## Si(OSiH$_3$)$_3$-H + NH$_3$(aq) (Si–H cleavage, Si native oxide cluster model), 3 extra explicit H2O, [etchant] = 1 M, associative pathway
ωB97M-V/SMD//B3LYP-D4 results
remark: this method missed its lab check; the change with temperature is unreliable
Gibbs energy barrier at 80 °C (largest rise from the reactants or any minimum reached first): 147.0 kJ/mol
log10 of the Eyring rate per bond in s⁻¹ (80 °C, 1 mol/L of etchant): -8.9

## aqueous Si(CH$_3$)$_2$(NH$_2$)-NHSiH$_3$ + HF + H$_3$O⁺ reaction (Si–N cleavage, SiCN cluster model), 3 extra explicit H2O, [preassociated etchant] = 1 M, associative mechanism
ωB97M-V/SMD//B3LYP-D4 results
remark: this method missed its lab check; the change with temperature is unreliable; ωB97M-V's Si-N barriers are far below those from measured etch rates
Gibbs energy barrier at 80 °C (largest rise from the reactants or any minimum reached first): 29.1 kJ/mol
log10 of the Eyring rate per bond in s⁻¹ (80 °C, 1 mol/L of preassociated etchant): 8.6

## aqueous cleavage of the Sn-O bond of Sn(OH)3-OZn(OH)(H2O)2 (a cluster model of an oxide of In, Ga, Zn or Sn, such as IGZO or ITO) by H3PO4, 1 M etchant, 3 more waters treated explicitly, bond from the metal to the incoming group forms first
ωB97M-V/SMD//B3LYP-D4 results
remark: this method missed its lab check; the change with temperature is unreliable; the metal has fewer neighbors than in many solids, so may react far more easily than its film; the metal may hold too few waters; ωB97M-V's barriers on metals are below measured ones; forms with a further bridge, which can be much lower, were left out
Gibbs energy barrier at 80 °C (largest rise from the reactants or any minimum reached first, even off the path): 67.2 kJ/mol
log10 of the Eyring rate per bond in s⁻¹ (80 °C, 1 mol/L of etchant): 2.9
Gibbs energy barrier at 160 °C (largest rise from the reactants or any minimum reached first, even off the path): 70.3 kJ/mol
log10 of the Eyring rate per bond in s⁻¹ (160 °C, 1 mol/L of etchant): 4.5

## cleavage of the Hf–O bond by aqueous F⁻ in the Hf(OH)$_3$-OHf(OH)$_3$ cluster model of HfO$_2$, 1 further explicit water, etchant at 1 mol/L, a path on which the metal first binds the new group
ωB97M-V/SMD//B3LYP-D4 results
remark: this method missed its lab check; the change with temperature is unreliable; the metal has fewer neighbors than in many solids, so may react far more easily than its film; the metal may hold too few waters; with so few waters the separated reactants lie too high, so the etchant seems too reactive; ωB97M-V's barriers on metals are below measured ones; forms with a further bridge, which can be much lower, were left out
Gibbs energy barrier at 80 °C (largest rise from the reactants or any minimum reached first): 65.3 kJ/mol
log10 of the Eyring rate per bond in s⁻¹ (80 °C, 1 mol/L of etchant): 3.2

## hydrolysis of the Sn–O bond in the SnO$_2$ cluster model Sn(OH)$_3$-OSn(OH)$_3$ by H2O in aqueous solution, pure-water hydrolysis, 2 explicit water molecules added
ωB97M-V/SMD//B3LYP-D4 results
remark: this method missed its lab check; the change with temperature is unreliable; rough, as its top isn't a saddle; the metal has fewer neighbors than in many solids, so may react far more easily than its film; the metal may hold too few waters; ωB97M-V's barriers on metals are below measured ones; forms with a further bridge, which can be much lower, were left out
Gibbs energy barrier at 80 °C (largest rise from the reactants or any minimum reached first): 43.3 kJ/mol
log10 of the Eyring rate per bond in s⁻¹ (80 °C, in pure water): 6.5
Gibbs energy barrier at 160 °C (largest rise from the reactants or any minimum reached first): 44.6 kJ/mol
log10 of the Eyring rate per bond in s⁻¹ (160 °C, in pure water): 7.6

## oxidation of the Si–Ge bond in the SiGe cluster model SiH(OH)$_2$-GeH$_3$ by H$_2$O$_2$ in aqueous solution, stepwise oxidation mechanism, 3 additional explicit waters, etchant concentration 1 mol/L
ωB97M-V/SMD//B3LYP-D4 results
remark: this method missed its lab check; the change with temperature is unreliable; ωB97M-V's barriers for Ge and SiGe are far above those from measured etch rates
Gibbs energy barrier at 80 °C (largest rise from the reactants or any minimum reached first): 106.2 kJ/mol
log10 of the Eyring rate per bond in s⁻¹ (80 °C, 1 mol/L of etchant): -2.8

## Si–Si bond cleavage in the silicon cluster model SiH$_2$(SiH$_3$)-SiH$_3$ by HF and acetic acid in aqueous solution, 3 extra explicit H2O, [preassociated etchant] = 1 M, associative mechanism
ωB97M-V/SMD//B3LYP-D4 results
remark: this method missed its lab check; the change with temperature is unreliable
Gibbs energy barrier at 80 °C (largest rise from the reactants or any minimum reached first): 111.4 kJ/mol
log10 of the Eyring rate per bond in s⁻¹ (80 °C, 1 mol/L of preassociated etchant): -3.6

## Si–H oxidation reaction of SiH$_2$F-H with the HO$_2$⁻ ion in aqueous solution, stepwise oxidation mechanism, 3 additional explicit waters, etchant concentration 1 mol/L
ωB97M-V/SMD//B3LYP-D4 results
remark: this method missed its lab check; the change with temperature is unreliable; probably too high, as this functional overestimates saddles with a long O-O bond
Gibbs energy barrier at 80 °C (largest rise from the reactants or any minimum reached first): 73.3 kJ/mol
log10 of the Eyring rate per bond in s⁻¹ (80 °C, 1 mol/L of etchant): 2.0

## wet-etch step in which aqueous HF$_2$⁻ breaks the Ge-Si bond of the SiGe cluster model GeHF$_2$-SiH$_3$, 3 extra explicit H2O, [etchant] = 1 M, associative pathway
ωB97M-V/SMD//B3LYP-D4 results
remark: this method missed its lab check; the change with temperature is unreliable; B3LYP-D4 and ωB97M-V disagree, so the saddle may be misplaced; ωB97M-V's barriers for Ge and SiGe are far above those from measured etch rates
Gibbs energy barrier at 80 °C (largest rise from the reactants or any minimum reached first): 158.9 kJ/mol
log10 of the Eyring rate per bond in s⁻¹ (80 °C, 1 mol/L of etchant): -10.6

## F⁻-induced Si–Si bond scission in the silicon model cluster SiH$_2$(OH)–Si(OH)$_3$ in water, 3 extra explicit H2O, [etchant] = 1 M, associative pathway
ωB97M-V/SMD//B3LYP-D4 results
remark: this method missed its lab check; the change with temperature is unreliable
Gibbs energy barrier at 80 °C (largest rise from the reactants or any minimum reached first): 79.0 kJ/mol
log10 of the Eyring rate per bond in s⁻¹ (80 °C, 1 mol/L of etchant): 1.2

## the aqueous cleavage of the Si-O bond of SiF3-OSi(OH)2F (a cluster model of SiO2) by acid hydrolysis with H3O⁺, 3 further explicit waters, etchant at 1 mol/L, associative path
ωB97M-V/SMD//B3LYP-D4 results
remark: this method missed its lab check; the change with temperature is unreliable; probably too high, as the hydronium must stay beside the bond
Gibbs energy barrier at 80 °C (largest rise from the reactants or any minimum reached first): 79.5 kJ/mol
log10 of the Eyring rate per bond in s⁻¹ (80 °C, 1 mol/L of etchant): 1.1
Gibbs energy barrier at 160 °C (largest rise from the reactants or any minimum reached first): 97.3 kJ/mol
log10 of the Eyring rate per bond in s⁻¹ (160 °C, 1 mol/L of etchant): 1.2

## breaking of the Si-C bond in a cluster model of SiC or SiCO, Si(OH)$_3$-C(SiH$_3$)$_3$, by H2O in the aqueous phase, 3 additional explicit water molecules, pure water, direct pathway without an adduct
ωB97M-V/SMD//B3LYP-D4 results
remark: this method missed its lab check; the change with temperature is unreliable
Gibbs energy barrier at 80 °C (largest rise from the reactants or any minimum reached first): 136.2 kJ/mol
log10 of the Eyring rate per bond in s⁻¹ (80 °C, in pure water): -7.3
Gibbs energy barrier at 160 °C (largest rise from the reactants or any minimum reached first): 150.7 kJ/mol
log10 of the Eyring rate per bond in s⁻¹ (160 °C, in pure water): -5.2

## cleavage of the Ge–O bond by aqueous F⁻ in the GeCl$_3$-OGeH$_3$ cluster model of GeO$_2$, 3 extra explicit H2O, [etchant] = 1 M, associative pathway
ωB97M-V/SMD//B3LYP-D4 results
remark: this method missed its lab check; the change with temperature is unreliable; rough, as its top isn't a saddle
Gibbs energy barrier at 80 °C (largest rise from the reactants or any minimum reached first): 52.4 kJ/mol
log10 of the Eyring rate per bond in s⁻¹ (80 °C, 1 mol/L of etchant): 5.1

## the aqueous cleavage of the Si-O bond of Si(OH)2F-OSi(OH)3 (a cluster model of SiO2) by H3PO4, 3 further explicit waters, etchant at 1 mol/L, associative path
ωB97M-V/SMD//B3LYP-D4 results
remark: this method missed its lab check; the change with temperature is unreliable
Gibbs energy barrier at 80 °C (largest rise from the reactants or any minimum reached first): 65.7 kJ/mol
log10 of the Eyring rate per bond in s⁻¹ (80 °C, 1 mol/L of etchant): 3.2
Gibbs energy barrier at 160 °C (largest rise from the reactants or any minimum reached first): 86.2 kJ/mol
log10 of the Eyring rate per bond in s⁻¹ (160 °C, 1 mol/L of etchant): 2.6

## wet-etch step in which aqueous NH$_2$O⁻ breaks the Si-O bond of the SiO$_2$ cluster model Si(OSiH$_3$)$_2$(OH)-OSiH$_3$, 3 extra explicit H2O, [etchant] = 1 M, associative pathway
ωB97M-V/SMD//B3LYP-D4 results
remark: this method missed its lab check; the change with temperature is unreliable; B3LYP-D4 and ωB97M-V disagree, so the saddle may be misplaced; a lower path may exist
Gibbs energy barrier at 80 °C (largest rise from the reactants or any minimum reached first): 65.4 kJ/mol
log10 of the Eyring rate per bond in s⁻¹ (80 °C, 1 mol/L of etchant): 3.2

## reaction of HF(aq) with the low-k SiOCH model cluster SiF$_3$-CH$_3$ that cleaves the Si–C bond, no further explicit waters, etchant at 1 mol/L, direct path with no adduct
ωB97M-V/SMD//B3LYP-D4 results
remark: this method missed its lab check; the change with temperature is unreliable
Gibbs energy barrier at 80 °C (largest rise from the reactants or any minimum reached first): 175.0 kJ/mol
log10 of the Eyring rate per bond in s⁻¹ (80 °C, 1 mol/L of etchant): -13.0